Simulation summary

rhombohedral SSe$_{3}$Sr$_{4}$ (space group #166), uniaxially strained by +0.5% along [11$\bar{2}$0]; DFT-PBE; harmonic mean of the directional hole effective masses 0.464 m₀; energy relative to the unstrained structure 0.125 meV/atom; σ$_{uniaxial}$ (tensile > 0) 0.312 GPa
CsCrP2Te7 (space group C2); DFT-PBE (remark: doubtful: the gap is so narrow that the bands may be inverted); harmonic mean of the directional hole effective masses 0.909 m₀
TaNbSb2O10 (space group Pm), +1.5% biaxial strain in the (100) plane, other dimensions held; DFT-PBEsol; harmonic mean of the directional hole effective masses 2.013 m₀; energy relative to the unstrained structure 8.705 meV/atom; half-trace of the in-plane stress tensor (compression negative) 7.030 GPa
monoclinic AlGa$_{3}$In$_{2}$N$_{6}$ (space group #8), uniaxially strained by +1% along [100]; DFT-PBE; harmonic mean of the directional hole effective masses 0.333 m₀; energy relative to the unstrained structure 0.842 meV/atom; σ$_{uniaxial}$ (tensile > 0) 2.188 GPa